With hybrid DFT (HSE06), we obtain for In2HfBr2I4 in C2/m a mean bond length between the In site and its 5 nearest neighbours of 3.529 angstrom.
Calculations on SnCdTe2 in P3m1 (+3% biaxial strain in the (0001) plane) with r²SCAN+rVV10 yield a strain energy of 10.96 meV atom⁻¹ and a mean in-plane stress σ∥ (positive = tensile) of 1.563 GPa.
With DFT (PBEsol), we obtain for In₃GaAsPSb₂ in Cm, monoclinic a formation enthalpy of -0.1 eV atom⁻¹.
Calculations on HfZrN₂ in P6₃/mmc, hexagonal with DFT (PBEsol) yield an average volume per atom of 12 Å^3/atom.
With PET-OMat-S (machine-learned potential), we obtain for PdCd₂Ga in Fmmm, orthorhombic a max. Γ phonon freq. (computed cell) of 179.8 cm⁻¹.
With DFT (r2SCAN), we obtain for HfSi₅C₄Ge₂ in P3m1, trigonal an average volume per atom of 14 Å^3/atom.
Calculations on C11b Cr2Al in I4/mmm (+2% uniaxial strain along [100]) with hybrid DFT (HSE06) yield a computed electronic band gap of 0.0 eV.
Calculations on LiMgGaO3 in Imm2 with hybrid DFT (HSE06) yield a max. Γ phonon freq. (computed cell) of 619.9 cm⁻¹.
With DFT (r2SCAN), we obtain for Be₂SeS in Imma, orthorhombic a directional harmonic mean hole mass ⟨1/mh*⟩⁻¹ of 0.545 m0.
Calculations on NbSi₂C₃ in Imm2, orthorhombic with DFT (r2SCAN) (remark: without LO-TO splitting) yield a highest Γ-point phonon frequency of 788 cm⁻¹.
With DFT (r2SCAN), we obtain for Al₆P₃As₂Sb in P3m1, trigonal an average electron effective mass of 0.37 m0.
With SCAN, we obtain for Na₅PS in P4/mmm, tetragonal an average volume per atom of 21 Å^3/atom.